DFT results

optB88-vdW on rev-vdW-DF2 geometries gives an ordered monolayer of the carboxylic acid C7H5F9O2 (R-COOH → RCOO* + ½ H2, R = 1H,1H,2H,2H-perfluorohexyl) on bare Cu(111) (3.04 molecules per nm², 1 per cell) (remark: not checked against measurements) a reaction energy per molecule (from the uncoated surface and the gas, negative if favourable) of -1.36 eV.